We ran r2SCAN+rVV10 on a tetragonal LiOH (001)/cubic SrTiO$_3$ (100) junction and found that its work of separation (WoS) is 0.717 J/m2, its shortest distance across the interface is 1.55 Å and its interface dipole is -0.465 eV.
When P42/mnm GeO2(100) on P42/ncm AuBr(001) is calculated with r2SCAN+rVV10, the work of separation (WoS) is 0.186 J/m2, the shortest distance across the interface is 3.25 Å and the interface dipole is 0.576 eV.
When P-6m2 NbN(10-12) on Fm-3m LaN(100) is calculated with r2SCAN+rVV10 (remark: this method failed a lab check: work of separation), the work of separation (WoS) is 2.31 J/m2.
We ran r2SCAN+rVV10 on a cubic MgAl$_2$O$_4$ (110)/fluorite CaF$_2$ (110) junction and found that its work of separation (WoS) is 1.19 J/m2, its shortest distance across the interface is 1.81 Å and its interface dipole is 1.17 eV.
We ran r2SCAN+rVV10 on Imm2 SrSi6N8(010) on R-3m NaHoS2(10-11) and found that its work of separation (WoS) is 1.31 J/m2, its shortest distance across the interface is 2.16 Å and its interface dipole is 1.05 eV.
When a tetragonal CuAl$_2$ (101)/rocksaline MgMoN$_2$ (10-12) junction is calculated with r2SCAN+rVV10 (remark: this method failed a lab check: work of separation), the work of separation (WoS) is 2.74 J/m2.
We ran r2SCAN+rVV10 on Al3Sc(111) on Zr-ended Zr2SnC(0001) (211 MAX structure) and found that its interfacial cleavage energy is 3.31 J/m2, its work of adhesion W$_{ad}$ (at most 2γ_metal) is 3.00 J/m2, its angle of contact is 0 degrees and its interface spacing is 2.51 Å.
When a cubic CdS (110)/rock-salt KI (110) junction is calculated with r2SCAN+rVV10, the work of separation (WoS) is 0.354 J/m2, the shortest distance across the interface is 2.99 Å and the interface dipole is 1.48 eV.
We ran r2SCAN+rVV10 on a rhombohedral MnTiO$_3$ (01-12)/cubic AlP (110) junction and found that its work of separation (WoS) is 1.21 J/m2, its shortest distance across the interface is 1.75 Å and its interface dipole is -1.37 eV.
When Pm-3n W(111) on R3m InSe(0001) is calculated with r2SCAN+rVV10 (remark: this method failed a lab check: work of separation), the work of separation (WoS) is 2.21 J/m2.
When a monoclinic ScNbO$_4$ (010)/zircon-type NbBO$_4$ (110) junction is calculated with r2SCAN+rVV10, the work of separation (WoS) is 1.08 J/m2 and the shortest distance across the interface is 2.04 Å.
We ran r2SCAN+rVV10 on Fm-3m LaP(100) on F-43m CdTe(100) and found that its work of separation (WoS) is 0.656 J/m2, its shortest distance across the interface is 2.56 Å and its interface dipole is -0.935 eV.
We ran r2SCAN+rVV10 on a body-centered tetragonal In (001)/cubic AlP (110) junction (remark: this method failed a lab check: work of separation) and found that its work of separation (WoS) is 0.856 J/m2.
We ran r2SCAN+rVV10 on a tetragonal HfSiS (001)/orthorhombic GeSe (001) junction (remark: this method failed a lab check: work of separation) and found that its work of separation (WoS) is 0.337 J/m2.
When a cubic CdS (110)/orthorhombic Ba$_2$PdF$_6$ (100) junction is calculated with r2SCAN+rVV10, the work of separation (WoS) is 0.851 J/m2, the shortest distance across the interface is 2.26 Å and the interface dipole is 1.50 eV.
When an orthorhombic MgGeN$_2$ (100)/orthorhombic Cu$_2$CdGeS$_4$ (110) junction is calculated with r2SCAN+rVV10, the work of separation (WoS) is 0.882 J/m2, the shortest distance across the interface is 1.68 Å and the interface dipole is 0.456 eV.
When a rhombohedral RbLuSe$_2$ (10-14)/monoclinic YTaO$_4$ (001) junction is calculated with r2SCAN+rVV10, the work of separation (WoS) is 0.869 J/m2, the shortest distance across the interface is 2.17 Å and the interface dipole is -0.967 eV.
We ran r2SCAN+rVV10 on an orthorhombic Cu$_3$Sn (100)/trigonal PtSe$_2$ (0001) junction and found that its work of separation (WoS) is 0.757 J/m2, its shortest distance across the interface is 2.44 Å and its contact potential difference V$_{CPD}$ is -0.236 eV.
We ran r2SCAN+rVV10 on V(110) on Hf-ended SrHfO3(010) (orthorhombic perovskite structure) (remark: this method failed a lab check: a work of adhesion's change between two substrates) and found that its interfacial cleavage energy is 2.04 J/m2, its work of adhesion W$_{ad}$ (at most 2γ_metal) is 2.04 J/m2 and its angle of contact is 108 degrees.
We ran r2SCAN+rVV10 on a tetragonal Sn (101)/cubic RhSi (111) junction, fit 2 and found that its work of separation (WoS) is 2.58 J/m2 and its shortest distance across the interface is 2.59 Å.
When a hexagonal MgTe (11-20)/ferroelectric orthorhombic HfO$_2$ (110) junction, fit 2 is calculated with r2SCAN+rVV10, the work of separation (WoS) is 0.997 J/m2, the shortest distance across the interface is 1.95 Å and the interface dipole is 2.35 eV.
We ran r2SCAN+rVV10 on I4/mmm Ba4Sb2O(101) on R-3m TlBiTe2(0001) and found that its work of separation (WoS) is 0.772 J/m2, its shortest distance across the interface is 3.21 Å and its interface dipole is -1.36 eV.
We ran r2SCAN+rVV10 on a cubic TiN (100)/cubic ErNiSb (110) junction (remark: this method failed a lab check: work of separation) and found that its work of separation (WoS) is 1.50 J/m2.
We ran r2SCAN+rVV10 on an AlB2-type YSi$_2$ (10-10)/tetragonal AlGaAs$_2$ (112) [zincblende (110)] junction, fit 4 (remark: this method failed a lab check: work of separation) and found that its work of separation (WoS) is 0.902 J/m2.